Computed values

Task: estimate the r2SCAN result for MgZn3Ga2 [Immm] (remark: metallic, and in good metals electrons carry most of the heat).
Answer: B/G ratio 3.06, compressional wave velocity 4.11 km/s, shear wave velocity 1.96 km/s, average sound speed v_avg 2.21 km/s, T_Debye 256 K and minimal lattice thermal conductivity (k_min) 0.68 W/(m·K)

Task: estimate the r²SCAN+U result for CoMn2O4Si [Cm, no. 8].
Answer: oxygen 2p occupation number per atom 5.2 and occupied O 2p band center relative to the valence band maximum -5.95 eV

Task: estimate the r2SCAN result for Ag2HfS3 [C2/m, no. 12].
Answer: effective electron mass at 2° to the a* axis 0.96 m0, electron effective mass me* at 2° from c 1.5 m0 and effective mass of electrons along the crystallographic b axis 1.8 m0

Q: What does r2SCAN give for Ta5Ru6Al [Immm]?
A: The L* value is 78, the redness (a*) is 2, the yellowness (b*) is 0.00 and the CIELAB chroma C* is 2.